Simulation summary

Calculations on a pair of neutral Ar and Bi atoms in vacuum (lowest-energy electronic solution found, vs. two non-interacting atoms) with scalar-relativistic r²SCAN (remark: not checked against measurements; lacks spin-orbit coupling, which matters here) yield an E<sub>int</sub> at R = 2.8 Å of 0.699 eV, an E<sub>int</sub> at R = 3 Å of 0.376 eV, an E<sub>int</sub> at R = 3.25 Å of 0.164 eV, an E<sub>int</sub> at R = 3.5 Å of 0.065 eV and an E<sub>int</sub> at R = 3.75 Å of 0.020 eV. With transition-state theory on r²SCAN+rVV10, we obtain for methoxo(methyl)bis(methylcyclopentadienyl)hafnium adsorbed on a full inhibitor layer of butanethiol (bound by BuSH → C4H9S* + ½ H2; 6.1 per nm²), less one molecule per cell, on Cu(111) (clean surface) (A = 1.48 nm² per cell) (remark: not checked against measurements; with estimated vibrations) a log10 k<sub>des</sub> (k<sub>des</sub> in s⁻¹) for desorption of the intact molecule at 150 °C of 12.2. Calculations on Ru at the C position (Ru<sub>C</sub>) in β-SiC (electrically neutral) with HSE06 (partly with r²SCAN force constants) + T-matrix and Boltzmann transport (remark: the same calculation in r2SCAN missed its lab check; may not be converged in the phonon mesh; from a small supercell, whose images affect the defect strongly) yield a defect density required to reduce the lattice thermal conductivity by 10% at 300 K of 3.4e+18 per cm³ and a defect density required to reduce the lattice thermal conductivity by 50% at 300 K of 5.1e+19 per cm³. With r²SCAN with semicore states, we obtain for an In atom (bonded to 5 O at 2.08 to 2.28 Å) in a-In–Ga–Zn–O with cation ratio In:Ga:Zn = 2:2:1 (quenched sample no. 2, free of defects) (remark: such values missed their lab check, which had only other elements; a learned potential made the glass) a ¹¹⁵In nuclear quadrupole coupling constant (C_Q) of -213 MHz. With r²SCAN-D4//ωB97X-D3(BJ), we obtain for the gas-phase ion-pair formation e⁻ + SnCpMe3 → SnMe3⁺ + Cp⁻ + e⁻ (remark: not checked against measurements) a reaction threshold energy from thermochemistry at 0 K of 6.97 eV. With LAK on r²SCAN geometries, we obtain for an O atom (bonded to 1 Ga and 2 Zn; 2.82 Å from the defect) at an O vacancy holding two H (charge 0; as two H on metals; the missing O was bonded to 2 In, 1 Ga and 1 Zn; nearest metals In at 2.1 Å, In at 2.1 Å, Ga at 2.3 Å, Zn at 2.8 Å and Ga at 3.3 Å) in a-In–Ga–Zn–O with cation ratio In:Ga:Zn = 3:1:2 (remark: such values missed their lab check; a learned potential made the glass; includes a lasting rearrangement of the glass) a C_Q(¹⁷O) of -2.90 MHz. Calculations on the gas-phase ion-pair formation e⁻ + Si(O)MeCl → SiOCl⁻ + CH3⁺ + e⁻ with r²SCAN-D4//ωB97X-D3(BJ) (remark: not checked against measurements) yield a reaction threshold energy from thermochemistry at 0 K of 10.61 eV. With r²SCAN-D4//ωB97X-D3(BJ), we obtain for the gas-phase dissociative ionization e⁻ + Ta(OMe) → Ta⁺ + OCH3 + 2 e⁻ (remark: not checked against measurements; an atom's spin-orbit lowering may be too small) a reaction threshold energy from thermochemistry at 0 K of 11.54 eV. With ωB97M-V//ωB97X-D3(BJ), we obtain for the gas-phase dissociation Mo(NtBu)2F2⁻ → Mo(NtBu)F2⁻ + NtBu (remark: not checked against measurements) an energy of dissociation at 0 K of 4.34 eV. Calculations on a surface Al atom (bonded to F and 3 O; 1.6 Å below the adsorbate-free surface's top heavy atom) beside intact adsorbed H2O on a-Al<sub>2</sub>O<sub>3</sub> with F coverage of 7.2 nm⁻² (θ = 0.90 nm⁻²) with HSE06 ΔSCF on r²SCAN+rVV10 geometries (remark: its lab check passed, but had no case like this; one small patch, and a learned potential made the glass; the surface is metastable, as it has a lower form; a bond of the surface opens) yield an Al 2p3/2 BE shift from the substrate signal of -0.11 eV. With rev-vdW-DF2, we obtain for Al(N(CH3)3) adsorbed on Pt(111) a Bader net charge Q<sub>ads</sub> of 2.08 e, a work function shift on adsorption at 1 adsorbate per 1.29 nm² of -2.13 eV and a largest harmonic frequency of the adsorbed species of 3040 1/cm. With transition-state theory on ωB97M-V//PBE0-D3(BJ) with Lindemann falloff, we obtain for the gas-phase reaction SiCl(CH3)3 → Si(CH2)(CH3)2 + HCl (remark: this method missed its lab check on main-group rates; the saddle lies below the separated products) a lg(k/s⁻¹) at 300 °C in 100 Pa of N<sub>2</sub> of -14.5.